amorphous Al$_{2}$O$_{3}$ with 7.2 OH/nm², MoOCl4 adsorbed on a full inhibitor layer of aniline (bound by aniline + OH* → C6H6N* + H2O; 4.5 per nm²), less one molecule per cell,, surface cell area 1.11 nm²
functional: r²SCAN+rVV10
remark: one patch of a glass that a learned potential made; the slab has a lower form
shortest distance from the molecule's O to an inhibitor's H: 2.02 Å
minimum interatomic distance between Cl of the adsorbed molecule and Al of the substrate surface: 2.40 Å
z(Mo, precursor) − z(top heavy atom, undisturbed layer): -0.8 Å
net molecular charge in the adsorbed state (Bader partitioning): -0.86 e

the gas-phase silylation TiCl4 + Si2H6 → Ti(SiH3)Cl3 + SiH3Cl
functional: ωB97M-V//ωB97X-D3(BJ)
ratio of the Eckart tunneling-corrected to the uncorrected rate constant for the highest TS at 100 °C: 1.1
ratio of the Eckart tunneling-corrected to the uncorrected rate constant for the highest TS at 200 °C: 1
ratio of the Eckart tunneling-corrected to the uncorrected rate constant for the highest TS at 300 °C: 1
ratio of the Eckart tunneling-corrected to the uncorrected rate constant for the highest TS at 400 °C: 1

isolated system of one neutral germanium atom and one neutral hafnium atom, lowest-energy state found, with respect to the isolated atoms
functional: scalar-relativistic PBE0
remark: not checked against measurements
interaction energy at a separation of 0.8 Å: 460.2 eV
interaction energy at a separation of 0.9 Å: 279.6 eV

hydrogen interstitial in the subsurface region of NiSi$_{2}$(111) (Si-terminated), H: 2.0 at./nm², strongest-binding site 2.58–5.16 Å deep
functional: rev-vdW-DF2
remark: this method missed its lab check on pure metals
energy change per hydrogen atom absorbed from H$_{2}$ gas (negative if energy is released): 1.52 eV
energy relative to the adsorbed state H*: 1.81 eV

the reaction Al(CH3)2Cl* → Al(CH3)Cl* + CH3* on Al/Sc-terminated Al3Sc(111)
functional: harmonic transition-state theory on r²SCAN+rVV10//rev-vdW-DF2
remark: the same calculation in rev-vdW-DF2 missed its lab check on barriers
lg(k$_{fwd}$/s⁻¹) at 200 °C: 8.2
lg(k$_{fwd}$/s⁻¹) at 300 °C: 8.9
lg(k$_{fwd}$/s⁻¹) at 400 °C: 9.3
log10 of the reverse reaction rate per site in s⁻¹ at unit coverages and 300 °C: 7.3
log10 of the fraction of gas-phase collisions with the surface that lead to reaction at 300 °C: 0.0

dehydrated amorphous SiO$_{2}$ with strained, exposed Si sites and 1.4 free OH/nm², C atom (in C6H15O3Si; bonded to 3 H and C; one of 3 alike) of reacted Si(OEt)4 (split into C6H15O3Si (on O) and C2H5O (on Si)), surface coverage 0.69 nm⁻²
functional: HSE06 ΔSCF on r²SCAN+rVV10 geometries
remark: not checked against measurements; one small patch, and a learned potential made the glass; the surface is metastable, as it has a lower form; other products may be lower
core-level C 1s binding-energy shift (relative to C bonded to 3 H and C in gaseous Si(OEt)4): 0.24 eV

reaction cyclo[CH(SiI3)CHCHCHCH]* → cyclo[CH(SiI2)CHCHCHCH]* + I* on Si-terminated C49-TiSi2(021) (axes a < c < b)
functional: optB88-vdW//rev-vdW-DF2
remark: the same calculation in rev-vdW-DF2 missed its lab check
activation energy (E$_{a}$) relative to the adsorbed reactant state: 0.49 eV
transition-state energy referenced to the vapour-phase reactant: -0.93 eV

gas-phase dissociative electron attachment e⁻ + Al(vinyl)3 → Al(vinyl)2 + C2H3⁻
functional: PBE0-D3(BJ)//ωB97X-D3(BJ)
remark: not checked against measurements
thermodynamic threshold (T = 0 K): 3.24 eV

surface reaction Mo(cyclo[CCHCHCHCH])(CH$_{2}$CHCH$_{2}$)(CO)$_{2}$_ads → Mo(CH$_{2}$CHCH$_{2}$)(CO)$_{2}$_ads + cyclo[CCHCHCHCH]_ads on Mo(321)
functional: RPBE//rev-vdW-DF2
remark: this method puts whole depositions too far uphill
Δ$_{r}$E for separately adsorbed species: -1.46 eV

the aqueous cleavage of the Si-O bond of Si(CH3)(OH)2-OSi(OH)3 (a cluster model of a low-k organosilicate) by HF with H3O⁺, 3 further explicit waters, etchant at 1 mol/L, its parts already together, associative path
functional: ωB97M-V/SMD//B3LYP-D4
remark: this method missed its lab check
electronic energy ΔE of the prereaction complex referenced to the free reactants: -57.7 kJ/mol
E$_{el}$(TS1) − E$_{el}$(separated reactants) for Si–F bond formation with 2 H transfers: -20.9 kJ/mol
electronic energy of INT1 (adduct) relative to the isolated reactants: -60.8 kJ/mol
electronic energy of the second saddle point (H transfer) relative to the separated-reactant asymptote: -21.3 kJ/mol
INT2 (adduct) electronic energy relative to infinitely separated reactants: -27.0 kJ/mol
electronic energy of TS3 (H transfer) relative to the separated reactants: -23.7 kJ/mol

the gas-phase dissociative ionization e⁻ + FeI(CO)4 → Fe(CO)4⁺ + I + 2 e⁻
functional: ωB97M-V//ωB97X-D3(BJ)
remark: not checked against measurements; far from the other functionals; a ground state's spin is unsure
thermodynamic threshold (T = 0 K): 9.13 eV

diamond cubic Si (Fd-3m), Ge on Si's site next to interstitial C, charge -1, Cs symmetry, local vibrational mode: the highest of 2
functional: r2SCAN
harmonic vibrational frequency: 999 cm⁻¹
harmonic vibrational frequency (64-site supercell, single k-point): 1018 cm⁻¹
harmonic frequency with ¹³C substituted for ¹²C at the defect C atom: 967 cm⁻¹

CF(g) + e⁻ → C⁻(g) + F(g)
functional: r²SCAN-D4//ωB97X-D3(BJ)
remark: not checked against measurements
thermodynamic threshold (T = 0 K): 4.26 eV

wurtzite GaN (P63mc), interstitial H next to interstitial N, charge +1, spin 1/2, about C1 symmetry, nucleus: Ga with 4 N at 1.90 to 1.94 Å, 1.92 Å from the atom with the most spin
functional: r²SCAN on HSE06 geometries
C$_{Q}$(⁶⁹Ga): 23.7 MHz
spin density integrated over the atom's Voronoi cell: -0.005 electrons

diamond (carbon), substitutional niobium (NbC), 1×10²⁰ cm⁻³ defects in the +1 charge state, Nb displaced from the lattice site on relaxation, without phonon–carrier scattering
functional: PBEsol (partly with r²SCAN force constants) + T-matrix and Boltzmann transport
remark: the same calculation in r2SCAN missed its lab check on dopants that give free carriers; from a small supercell, whose images affect the defect strongly
average phonon-defect scattering rate at 4 THz due to force-constant changes only: 0.42 ns⁻¹
average phonon-defect scattering rate at 6 THz due to force-constant changes only: 2.2 ns⁻¹
average phonon-defect scattering rate at 8 THz due to force-constant changes only: 7.8 ns⁻¹
average phonon-defect scattering rate at 12 THz due to force-constant changes only: 72 ns⁻¹
average phonon-defect scattering rate at 16 THz due to force-constant changes only: 190 ns⁻¹
average phonon-defect scattering rate at 24 THz due to force-constant changes only: 140 ns⁻¹

reaction CH$_{3}$N(CH$_{2}$)CH$_{2}$C(CH$_{2}$)O* + O* → CH$_{2}$N(CH$_{2}$)CH$_{2}$C(CH$_{2}$)O* + OH* on the Cu(111) surface
functional: harmonic transition-state theory on optB88-vdW//rev-vdW-DF2
remark: the same calculation in rev-vdW-DF2 missed its lab check on barriers
log10 of the forward reaction rate per site in s⁻¹ at unit coverages and 200 °C: 8.5
log10 of the forward reaction rate per site in s⁻¹ at unit coverages and 300 °C: 9.4
log10 of the forward reaction rate per site in s⁻¹ at unit coverages and 400 °C: 10.1
log10 of the reverse reaction rate per site in s⁻¹ at unit coverages and 300 °C: 8.8